According to optB88-vdW//rev-vdW-DF2, the reaction Sc(MeCp)2* + H* → Sc(MeCp)* + MeCpH* on Al/Sc-terminated Al3Sc(111) (MeCpH: 1-methylcyclopentadiene) (remark: this method puts whole depositions too far uphill) has a ΔrE for separately adsorbed species of 0.75 eV. At the r2SCAN + a Boltzmann size-effect model level, LaPd2Si2 (I4/mmm) ((001) top surface, current in that plane and perpendicular to [100], single crystal with fully diffuse surfaces) (remark: not checked against measurements; its bulk resistivity comes from a calculation that missed its lab check) shows a 295 K resistivity of a square nanowire, 5 nm × 5 nm cross-section of 59.4 μΩ-cm, a 295 K resistivity of a square nanowire, 10 nm × 10 nm cross-section of 42.1 μΩ-cm and a 295 K resistivity of a square nanowire, 20 nm × 20 nm cross-section of 33.3 μΩ-cm. According to HSE06 on r2SCAN+rVV10 geometries, Sn-doped antipolar orthorhombic Pbca ZrO₂ with 6.25% of the cation sites occupied by Sn (cell and ions relaxed to zero stress, single Zr₃₀Sn₂O₆₄ SQS cell) (remark: not checked against measurements) has a highest occupied state relative to that of the ferroelectric Pca2_1 phase (anion alignment) of -0.12 eV and a CBO with respect to the polar Pca21 phase, aligned at the anions of -0.13 eV. At the BEEF-vdW on rescaled rev-vdW-DF2 geometries level, a layer of atomic N on the Si-terminated C54-TiSi2(111) surface (axes a < b < c, 4.4 N atoms/nm²) (remark: the same calculation in rev-vdW-DF2 missed its lab check on pure metals; the clean surface is partly reconstructed) shows a mean adsorption energy per N atom (N taken from gaseous NH3 minus 3/2 H2, negative if exothermic) of -0.37 eV. At the PBEsol level, the (775) face of cubic Pt (platinum) (Fm3̄m, #225) (miscut from (111), without reconstruction) (remark: not checked against measurements) shows a surface energy of 1.92 J/m2. Measurements on Pt (Fm-3m) find a mean surface energy of 2.28 J/m² (at the melting point). At the r²SCAN level, a Zn atom (bonded to 4 O; 2.46 Å from the defect) at an O vacancy (charge 0; the missing O was bonded to 2 Ga and 1 Zn; nearest metals Ga at 1.6 Å, Ga at 1.8 Å, Zn at 2.5 Å, Ga at 3.0 Å and Ga at 3.3 Å) in amorphous Ga-Zn oxide (Ga:Zn = 5:1) (remark: not checked against measurements; a learned potential made the glass; with the core hole its sign may differ) shows a Zn 1s binding energy shift without final-state effects, relative to the Zn average in the defect-free film of 0.61 eV and an initial-state zinc 1s core-electron binding energy minus that of the same atom without the defect of 0.46 eV. At the HSE06 on r2SCAN geometries level, an In atom (bonded to 5 O; to 6 O without the defect; 2.33 Å from the defect) at an O vacancy (charge +2; the missing O was bonded to 2 In and 1 Zn; nearest metals Zn at 2.0 Å, In at 2.1 Å, In at 2.3 Å, Zn at 2.7 Å and Zn at 3.1 Å) in amorphous InGaZnO4 (remark: such values missed their lab check, which had only other elements; a learned potential made the glass) shows a ¹¹⁵In C_Q of -275 MHz. According to DD-PBE0, interstitial H in amorphous In-Ga-Zn oxide (In:Ga:Zn = 1:1:2) (162-atom sample no. 5, Fermi level at the conduction band minimum, against ½H2) (remark: a learned potential made the glass; not checked against measurements) has a defect formation energy at the lowest-energy site, q = +1 of -0.58 eV and a formation energy at the most stable site in charge state -1 (hydride only at charge -1) of 0.38 eV. According to CCSD(T)//ωB97X-D3(BJ), gaseous IF4 (name: iodine tetrafluoride) (remark: not checked against measurements) has a vertical IP of 11.30 eV, an IE_ad of 9.47 eV, a vertical EA of 3.43 eV, an adiabatic electron affinity of 4.75 eV and a vertical detachment energy of the anion of 5.33 eV. At the r2SCAN+rVV10 level, a free-standing (110) slab of tetragonal (P42/nmc) ZrO₂ with 6 cation layers (3.6 × 3.6 × 5.2 Å cell setting, each surface with 1 × (2 N in place of 3 O) per 26 Å² cell) (remark: not checked against measurements; it may have no barrier to the lower form; only metastable) shows an average bond distance in metal layer 1 counting from the face with the higher vacuum energy of 2.094 angstrom, an average bond distance in metal layer 2 counting from the face with the higher vacuum energy of 2.164 angstrom, an average bond distance in metal layer 3 counting from the face with the higher vacuum energy of 2.169 angstrom, an average bond distance in metal layer 4 counting from the face with the higher vacuum energy of 2.166 angstrom, an average bond distance in metal layer 5 counting from the face with the higher vacuum energy of 2.149 angstrom and an average bond distance in metal layer 6 counting from the face with the higher vacuum energy of 2.060 angstrom. At the PBEsol on r2SCAN geometries level, tungsten interstitial in amorphous Ti₄₂Si₈N₅₀ (seeded in the largest open-volume sites and relaxed, site-averaged) (remark: not checked against measurements; a learned potential made the glass; the glass settled further at some sites) shows a solution energy with bulk tungsten as the reference state of 0.55 eV. At the r²SCAN level, the 180° domain wall on (010) in polar orthorhombic (Pca21) HfO2 (with the tetragonal pattern reversed and the polar layers shifted by half a cell, strained across the polar axis by 0% along a and +3% along b) (remark: not checked against measurements) shows a domain wall formation energy per unit area of 371.4 mJ/m², a domain-wall migration barrier for a one-step shift of the whole wall, with O staying in its cation tetrahedron of 208.5 mJ/m² and a polarisation jump ΔP across the wall, oxygen not leaving its cation tetrahedron of 95.7 μC/cm2. According to optB88-vdW//rev-vdW-DF2, the reaction AlH* → Al* + H* on Mo(110) (remark: this method puts whole depositions too far uphill) has a ΔrE for separately adsorbed species of -0.37 eV. At the HSE06 level, a beryllium-site vacancy (V_Be) in α-beryllia (ground-state structure at each charge state q) (remark: not checked against measurements) shows a (-1/-2) charge transition level above the VBM at -1.5% hydrostatic volume change of 2.449 eV, a (-1/-2) charge transition level above the VBM at +1.5% hydrostatic volume change of 2.368 eV, a Fermi level above EV at which the stable charge state changes between -1 and -2, with -2% biaxial strain in the (001) plane of 2.380 eV, a Fermi level above EV at which the stable charge state changes between -1 and -2, with +2% biaxial strain in the (001) plane of 2.310 eV, an ε(-1/-2) − E_VBM for the lowest-energy orientation under [100] uniaxial stress at -1% strain of 2.409 eV and an ε(-1/-2) − E_VBM for the lowest-energy orientation under [100] uniaxial stress at +1% strain of 2.388 eV. At the PBE0-D3(BJ) on r2SCAN+rVV10 geometries level, one N2 molecule in amorphous SiO2 of low density (at one cell's lowest site, centred 3.26 Å from the nearest atom of the undisturbed glass, closest contact N to O 3.26 Å) (remark: not checked against measurements; the glass is a bond-switching model) shows an insertion energy (from the gas phase, negative when bound) of -0.28 eV. At the r²SCAN level, polar orthorhombic (Pca21) Hf0.5Zr0.5O2 with Ti on 9.38% of the cation sites (stress-free, one quasi-random Zr15Hf14Ti3O64 cell) shows a mean static relative permittivity at constant strain of 27.3, a long-axis (a) static dielectric constant, strain-clamped of 22.2, a static dielectric constant along b at fixed strain of 29.6 and a static dielectric constant parallel to the polarization axis c at constant strain of 30.0.